Ag₆BiF₁₂ (R3̄, #148) | r²SCAN | ρ 6.10 g/cm^3 | ΔE vs. competing phases 39 meV per atom | E_coh per atom 3.08 eV per atom
FeZrF₆ (R3̄, #148) | r²SCAN | ρ 3.50 g/cm^3 | ΔE vs. competing phases 23 meV per atom | E_coh per atom 5.35 eV per atom
Li₃Cu₄Al₂ (P3̄m1, #164) | r²SCAN | ρ 4.78 g/cm^3 | ΔE vs. competing phases 10 meV per atom | E_coh per atom 3.23 eV per atom | D(EF) 0.29 per eV per atom
GdGaCl (R3̄m, #166) | r2SCAN+rVV10 | ρ 5.98 g/cm^3 | ΔE vs. competing phases -1 meV per atom | E_coh per atom 4.49 eV per atom | D(EF) 0.08 per eV per atom
RuSi₄P₄ (P1, #1) | r²SCAN | ρ 3.70 g/cm^3 | ΔE vs. competing phases -75 meV per atom | E_coh per atom 4.69 eV per atom
NdFe2Al (Pmma) | r2SCAN+rVV10 | ρ 6.47 g/cm^3 | ΔE vs. competing phases 52 meV per atom | D(EF) 0.46 per eV per atom
CaZnSi3O8 (P-1) | r²SCAN | ρ 3.13 g/cm^3 | ΔE vs. competing phases 4 meV per atom | E_coh per atom 6.01 eV per atom
Sc₂ZnN (P6₃/mmc, #194) | r²SCAN | ρ 4.44 g/cm^3 | ΔE vs. competing phases 164 meV per atom | D(EF) 0.60 per eV per atom
Mn5C2 (C2/c) | r2SCAN+rVV10 | ρ 6.94 g/cm^3 | E_coh per atom 4.71 eV per atom | D(EF) 0.37 per eV per atom; vs experiment: density 7.36 g/cm³ (X-ray)
TaSbO₄ (Pnna, #52) | r²SCAN | ρ 7.42 g/cm^3 | ΔE vs. competing phases -34 meV per atom | E_coh per atom 6.07 eV per atom; vs experiment: TaSbO4 (stibiotantalite, Pna21): density 7.53 g/cm³ (calculated from X-ray cell)
NaInSn₂ (P2₁2₁2₁, #19) | r²SCAN | ρ 5.19 g/cm^3 | ΔE vs. competing phases 2 meV per atom | E_coh per atom 2.71 eV per atom
lanarkite-type Pb₂MoO₅ | r²SCAN | ρ 7.01 g/cm^3 | ΔE vs. competing phases -4 meV per atom | E_coh per atom 4.98 eV per atom; vs experiment: density 7.1 g/cm³ (single crystal)